Computed values

zinc-blende AlP, Ru_Al center / r2SCAN / nearest-neighbour Ru–P distance, charge state +1 2.30 Å / off-centre displacement of the Ru atom at charge +1 0.04 Å / nearest-neighbour Ru–P distance, charge state 0 2.31 Å / off-centre displacement of the Ru atom at charge 0 0.07 Å